Computed values

Compound	Symmetry	Case	Method	Remark	Result
fergusonite lanthanum niobate	-	-	r2SCAN	-	root-mean-square displacement of La along one axis at 298 K 0.076 Å; root-mean-square displacement of Nb along one axis at 298 K 0.077 Å; root-mean-square displacement of O along one axis at 298 K 0.099 Å
Pt5InSi	P4/mmm	-	r2SCAN	-	vibrational free energy at 50 K 26 meV atom⁻¹; vibrational free energy at 100 K 21 meV atom⁻¹; vibrational free energy at 200 K -3 meV atom⁻¹; vibrational free energy at 298 K -38 meV atom⁻¹; vibrational free energy at 600 K -188 meV atom⁻¹; vibrational free energy at 1000 K -446 meV atom⁻¹
Ca2NiTe4O10Cl2	P-1	-	r2SCAN+U	-	max. phonon frequency 823 cm-1; highest zone-center longitudinal optical phonon frequency 823 cm-1; phonon band centre 310 cm-1; Debye characteristic temperature from the first moment of the phonon spectrum 594 K; largest phonon band gap 50 cm-1; zero-point vibrational energy 57.6 meV atom⁻¹
Ca4MgSe5 (calcium magnesium selenide)	R-3m	electron carriers	HSE06+SOC	-	thermoelectric power at 300 K and a carrier density of 1e+18 cm⁻³ -496 μV/K; thermoelectric power at 300 K and a carrier density of 1e+19 cm⁻³ -300 μV/K; thermoelectric power at 300 K and a carrier density of 1e+20 cm⁻³ -124 μV/K; thermoelectric power at 300 K and a carrier density of 1e+21 cm⁻³ -25 μV/K
Bi2(SeO3)2(SeO4)	C2/c	p-type carriers	HSE06+SOC	-	thermoelectric power at 300 K and a carrier density of 1e+18 cm⁻³ 661 μV/K; thermoelectric power at 300 K and a carrier density of 1e+19 cm⁻³ 463 μV/K; thermoelectric power at 300 K and a carrier density of 1e+20 cm⁻³ 270 μV/K; thermoelectric power at 300 K and a carrier density of 1e+21 cm⁻³ 104 μV/K
Sm2MoO6	C2/c	-	r2SCAN	-	square root of the a-axis mean-square displacement of O at 298 K 0.087 Å; b-axis RMS displacement of O at 298 K 0.088 Å; u_rms of O along c at 298 K 0.088 Å
Ba2SiSe4	P21/m	electron carriers	HSE06+SOC	-	thermoelectric power at 900 K and a carrier density of 1e+18 cm⁻³ -679 μV/K; thermoelectric power at 900 K and a carrier density of 1e+19 cm⁻³ -481 μV/K; thermoelectric power at 900 K and a carrier density of 1e+20 cm⁻³ -286 μV/K; thermoelectric power at 900 K and a carrier density of 1e+21 cm⁻³ -117 μV/K
Na4Ga3Ge3O12I	P-43n	at 600 kelvin	r2SCAN	-	median mean free path of heat-carrying phonons 23 nm; median v_g (heat carriers) 2.0 km/s; τ_median of heat-conducting phonons 7.3 ps
LaRhAs	I41md	-	r2SCAN	-	resistivity ρ_a at T = 300 K 73 μΩ cm; ρ (I ∥ c) at 300 K 110 μΩ cm
BiP4O12	C2/c	-	r2SCAN	without LO-TO splitting	highest Γ-point phonon frequency 1192 cm-1
ordered W0.5Mo0.5Se2	P-3m1	at 600 kelvin	r2SCAN+rVV10	-	κ_ph 17 W/m-K; isotopically pure lattice thermal conductivity 18 W/m-K; lattice contribution to the thermal conductivity with 100 nm grains 9.9 W/m-K; lattice thermal diffusivity α_L 8.8 mm²/s; isochoric volumetric heat capacity 1.96 MJ/(m³ K); heat-capacity-weighted mean anharmonic linewidth relative to frequency (%) 0.56
Bi4Cu3V2O14	P-1	-	r2SCAN and HSE06	has imaginary modes	high-frequency relative permittivity 4.98; refractive index 2.23; optical anisotropy Δn 0.133; normal-incidence reflectance below the band gap 0.145; electronic polarizability 42.0 Å³ per formula unit; highest infrared-active longitudinal optical mode frequency 944 cm-1
SrNiSi3 (strontium nickel silicide)	I4mm	-	r2SCAN	-	T_c (μ* = 0.10) 1.7 K; T_c (μ* = 0.16) 0.33 K
Y3C (yttrium carbide)	Immm	-	r2SCAN+rVV10	-	vibrational free energy at 50 K 34 meV atom⁻¹; vibrational free energy at 100 K 31 meV atom⁻¹; vibrational free energy at 200 K 12 meV atom⁻¹; vibrational free energy at 298 K -17 meV atom⁻¹; vibrational free energy at 600 K -147 meV atom⁻¹; vibrational free energy at 1000 K -379 meV atom⁻¹
orthorhombic perovskite terbium scandate	-	-	r2SCAN	-	vibrational free energy at 50 K 62 meV atom⁻¹; vibrational free energy at 100 K 60 meV atom⁻¹; vibrational free energy at 200 K 50 meV atom⁻¹; vibrational free energy at 298 K 33 meV atom⁻¹; vibrational free energy at 600 K -56 meV atom⁻¹; vibrational free energy at 1000 K -231 meV atom⁻¹
Sr2Ga2S5 (strontium gallium sulfide)	Pbca	at 600 kelvin	r2SCAN	-	phonon frequency below which 50% of the heat is carried 34 cm-1; phonon frequency below which 90% of the heat is carried 71 cm-1